Simulation summary

| Formula | Symmetry | System | Functional | Remark | Result |
|---|---|---|---|---|---|
| LaAlPb2 | P-3m1, No. 164 | - | GGA-PBEsol | - | density of states N(E) averaged over approximately E_F ± 0.4 eV 0.556 states/eV per atom; highest Gamma-point phonon wavenumber of the calculated cell 224.1 cm-1 |
| LaPtCu4 | F-43m, No. 216 | neutral vacant lanthanum site (Vac_La), 24-atom supercell | OFR2 | - | density of states N(E) averaged over approximately E_F ± 0.4 eV 0.403 states/eV per atom |
| LaZrSi | P4/nmm, No. 129 | hafnium dopant on a zirconium site (Hf_Zr), substituted fraction x = 1/8 | r²SCAN | - | density of states N(E) averaged over approximately E_F ± 0.4 eV 1.073 states/eV per atom |
| HfPtGa | P-62c, No. 190 | tantalum dopant on a hafnium site (Ta_Hf), substituted fraction x = 1/12 | r²SCAN+D3(BJ)-ATM | - | density of states N(E) averaged over approximately E_F ± 0.4 eV 0.292 states/eV per atom |
| V11Fe | C2/m, No. 12 | neutral vacant vanadium site (Va_V) (site 1 of 5), 24-atom supercell | TASK | - | density of states N(E) averaged over approximately E_F ± 0.4 eV 1.226 states/eV per atom |
| LaYIrZn | F-43m | - | r²SCAN | - | density of states N(E) averaged over approximately E_F ± 0.4 eV 0.536 states/eV per atom |
| Pd5Al6 | C2/m, No. 12 | neutral vacant palladium site (Vac_Pd) (site 1 of 3), 33-atom supercell | GGA-PBEsol | - | density of states N(E) averaged over approximately E_F ± 0.4 eV 0.301 states/eV per atom |
| Y2Rh5P2 | P4/mmm, No. 123 | - | LDA | - | density of states N(E) averaged over approximately E_F ± 0.4 eV 0.483 states/eV per atom |
| CaPd3Bi | Imma | neutral Bi-on-Ca antisite, 30-atom cell | OFR2 | - | density of states N(E) averaged over approximately E_F ± 0.4 eV 0.478 states/eV per atom |
| BaPtZn | P6_3/mmc, No. 194 | - | HSE | - | density of states N(E) averaged over approximately E_F ± 0.4 eV 0.352 states/eV per atom |
| Ba3Sr3AgZn2 | P31m, No. 157 | mercury dopant on a zinc site (Hg_Zn), substituted fraction x = 1/6 | AM05 | - | density of states N(E) averaged over approximately E_F ± 0.4 eV 1.083 states/eV per atom |
| Ti3Co5 | Cmmm, No. 65 | - | r²SCAN | - | density of states N(E) averaged over approximately E_F ± 0.4 eV 0.582 states/eV per atom; spin polarization near E_F 1.45 %; highest spin moment of any atom 1.191 μB |
| ScNb2Rh9 | P4/mmm | - | r²SCAN+SOC | - | density of states N(E) averaged over approximately E_F ± 0.4 eV 0.754 states/eV per atom |
| Ti4CrCN4 | C2/m | neutral N vacancy (next to 1 Cr and 5 Ti), 30-atom cell | HSE | not the ground state | density of states N(E) averaged over approximately E_F ± 0.4 eV 0.261 states/eV per atom; spin polarization near E_F -9.98 %; net spin magnetic moment per cell 5.923 μB; highest spin moment of any atom 2.439 μB |
| ScZrRh6 | P4/mmm | neutral Sc vacancy, 32-atom cell | r²SCAN | - | density of states N(E) averaged over approximately E_F ± 0.4 eV 0.883 states/eV per atom |
| Cu2Al3 | P-3m1, No. 164 | zirconium dopant on a copper site (Zr_Cu), substituted fraction x = 1/18 | GGA-PBEsol | - | density of states N(E) averaged over approximately E_F ± 0.4 eV 0.317 states/eV per atom |
| MnRhP | P31m, No. 157 | - | HISS | - | density of states N(E) averaged over approximately E_F ± 0.4 eV 0.353 states/eV per atom; spin polarization near E_F -14.11 %; highest spin moment of any atom 4.075 μB |
| ZrTaIr6 | P4/mmm, No. 123 | neutral zirconium on the tantalum site (Zr_Ta), 32-atom supercell | r²SCAN+SOC | - | density of states N(E) averaged over approximately E_F ± 0.4 eV 0.561 states/eV per atom |
| VNiP | P-62m | - | r²SCAN | - | density of states N(E) averaged over approximately E_F ± 0.4 eV 0.855 states/eV per atom |
| Co6Fe3AlIn2 | Immm | - | GGA-PBEsol | - | density of states N(E) averaged over approximately E_F ± 0.4 eV 0.542 states/eV per atom; spin polarization near E_F -18.33 %; VRH shear modulus G 80.34 GPa; aggregate Young's modulus Y (VRH) 211.6 GPa; highest Gamma-point phonon wavenumber of the calculated cell 364.3 cm-1; highest spin moment of any atom 2.832 μB |
| dinickel silicide | Pnma, No. 62 | - | SCAN | - | density of states N(E) averaged over approximately E_F ± 0.4 eV 0.396 states/eV per atom |
| LaSc2NO2 | P-3m1, No. 164 | neutral carbon in an interstitial position (C_i), 54-atom supercell | HSE | - | density of states N(E) averaged over approximately E_F ± 0.4 eV 0.154 states/eV per atom |
| Ta2V3Ni | R-3m, No. 166 | neutral tantalum on the vanadium site (Ta_V), 24-atom supercell | HSE | - | density of states N(E) averaged over approximately E_F ± 0.4 eV 0.778 states/eV per atom |
| YAu2Si2 | I4/mmm, No. 139 | neutral vacant yttrium site (Vac_Y), 25-atom supercell | GGA-PBEsol | - | density of states N(E) averaged over approximately E_F ± 0.4 eV 0.281 states/eV per atom |
| CrMnRh6 | P4/mmm, No. 123 | vanadium dopant on a chromium site, substituted fraction x = 1/4 | GGA-PBEsol | - | density of states N(E) averaged over approximately E_F ± 0.4 eV 0.975 states/eV per atom; spin polarization near E_F 30.16 %; net spin magnetic moment per cell 12.94 μB; highest spin moment of any atom 2.978 μB |
| In4Se3S2 | C2/m | Zn substituting for In (next to 3 S and 3 Se), 1 in 12 | r²SCAN | - | density of states N(E) averaged over approximately E_F ± 0.4 eV 0.208 states/eV per atom |
| TaVSi | P-62m | neutral V-on-Ta antisite, 27-atom cell | r²SCAN | doubtful | density of states N(E) averaged over approximately E_F ± 0.4 eV 0.431 states/eV per atom; spin polarization near E_F -22.91 %; net spin magnetic moment per cell 11.13 μB; highest spin moment of any atom 1.323 μB |
| Mg3Si2 | P4/mbm, No. 127 | neutral magnesium self-interstitial (Mg_i), 40-atom supercell | rev-vdW-DF2 | - | density of states N(E) averaged over approximately E_F ± 0.4 eV 0.278 states/eV per atom |
| Co3Pd2 | P-6m2, No. 187 | iridium dopant on a cobalt site (Ir_Co) (site 2 of 4), with 16.7% iridium | HSE | - | density of states N(E) averaged over approximately E_F ± 0.4 eV 0.536 states/eV per atom; spin polarization near E_F -48.88 %; net spin magnetic moment per cell 13.4 μB; highest spin moment of any atom 2.365 μB |
| W3SnS4Se4 | Pm, No. 6 | neutral vacant selenium site (Vac_Se) (site 1 of 4), 24-atom supercell | r²SCAN+rVV10 | - | density of states N(E) averaged over approximately E_F ± 0.4 eV 0.172 states/eV per atom |
| YCu4Ga | Cmmm, No. 65 | - | mBEEF | - | density of states N(E) averaged over approximately E_F ± 0.4 eV 0.456 states/eV per atom |
| Fe4NiIn2 | C2/m, No. 12 | - | r²SCAN | - | density of states N(E) averaged over approximately E_F ± 0.4 eV 0.585 states/eV per atom; spin polarization near E_F -41.90 %; highest spin moment of any atom 2.793 μB |